Computed values

Formula & Symmetry & System & Functional & Remark & Result \\
\hline
AlB$_5$N$_6$ & P3m1 & - & GW (G0W0@PBE) & - & calculated direct band gap 6.274 eV \\
FePt$_6$Hg & P4/mmm & - & PBEsol & doubtful & MAE (positive for easy axis) -0.003 meV per atom; uniaxial magnetocrystalline anisotropy constant K$_u$ (positive for easy axis) -0.028 MJ/m³ \\
Zr2Ti2C3 & C2/m & +1.5% shear strain between [001] and [010] & PBEsol & - & electronic DOS in a window of about ±0.2 eV centered on the Fermi energy 0.430 states/eV per atom; ΔE vs. the undeformed cell 1.396 meV per atom; τ$_{shear}$ 2.284 GPa \\
VPtSe3Te & Cm & +3% biaxial strain in the (100) plane, other dimensions held & r²SCAN+D3(BJ) & - & maximum site-projected spin moment 1.428 Bohr magnetons; ΔE vs. the undeformed cell 18.86 meV per atom; half-trace of the in-plane stress tensor (compression negative) 4.255 GPa \\
ordered NiNbSi$_{1.5}$Ge$_{0.5}$ & P4mm & - & r²SCAN & - & atomic volume 13.6 Å³/atom \\
ordered Ru$_3$Al$_2$Si$_{0.5}$Ge$_{0.5}$ & C2/m & uniaxial strain ε = +1% along [100] & SevenNet-0 (machine-learned potential) & - & atomic volume 13.4 Å³/atom \\
CrAu$_5$ & C2/m & uniaxial strain ε = +2% along [001] & PET-OMat-S (machine-learned potential) & - & ΔE vs. the undeformed cell 1.471 meV per atom; uniaxial normal stress (compression negative) 1.375 GPa \\
MoRh$_8$ & I4/mmm & - & r²SCAN & - & lattice parameter a 8.104 Å; lattice constant c 3.816 Å; ρ 12.18 g/cm³; ⟨d$_{NN}$⟩ 2.664 Å; min. Mo–1NN distance 2.669 Å; longest Mo–neighbour distance in the first coordination sphere 2.686 Å \\
HfTiVSe$_6$ & Cm & uniaxial strain ε = +1.5% along [010] & r²SCAN+D3(BJ) & - & atomic volume 22.6 Å³/atom \\
MgTe & F-43m & -1.5% uniaxial strain along [111] & HSE06+BSE & - & optical reflectance for 589 nm light 21.84 %; refractive index n (λ = 589 nm) 2.755 \\
KTlInTiCl6 & R3 & -1% biaxial strain in the (11-20) plane & HSE06 & - & atomic volume 30.7 Å³/atom \\
Cu$_2$InSeS$_2$ & Cc & - & PBEsol & - & formation enthalpy -0.39 eV/atom \\